With HSE12, we obtain for rhombohedral GeHfO3 in R3m, No. 160 a calculated band-gap energy of 5.09 eV.